First-principles data

r²SCAN on r²SCAN+rVV10 geometries run on bare CoSi2(111) slab whose topmost trilayer is Si–Co–Si, surface Co atom (bonded to 7 Si, and to N of the adsorbate; 0.6 Å below the adsorbate-free surface's top heavy atom) beside intact adsorbed Co(CO)3(NO), adsorbed at a surface density of 0.91 × 10¹⁴ per cm² (remark: at best metastable, as a reacted form is lower) finished: initial-state Bader charge of Co (no core hole) = -0.75 e, atoms-in-molecules (AIM) charge on Co with the core vacancy present and its charge counted = -0.53 e